Calculated properties

wurtzite AlN in P63mc, Sc on Al's site next to a vacancy of N, charge +3 by r2SCAN (remark: such values missed their lab check, which had only other elements) -> average change in aluminum 2p binding energy from its perfect-crystal value for 2 atoms 2.8 Å from the defect center (initial-state approximation) 2.12 eV, Al 2p binding energy shift relative to defect-free bulk in the initial-state approximation (single atom 3.0 Å from the defect centre) 1.75 eV, average change in aluminum 2p binding energy from its perfect-crystal value for 2 atoms 3.3 Å from the defect center (initial-state approximation) 1.15 eV